First-principles data

Q: What does HSE06 on r2SCAN geometries give for an In atom (bonded to 5 O; to 6 O without the defect; 2.42 Å from the defect) at an O vacancy (charge +2; the missing O was bonded to 2 In and 1 Zn; nearest metals In at 2.2 Å, Zn at 2.3 Å, In at 2.4 Å, Ga at 3.2 Å and In at 3.5 Å) in a-InGaZnO4 (low density, 4.75 g/cc) (remark: such values missed their lab check, which had only other elements; a learned potential made the glass; includes a lasting rearrangement of the glass; the sign means little, as η is near 1)?
A: The ¹¹⁵In C_Q is -165 MHz.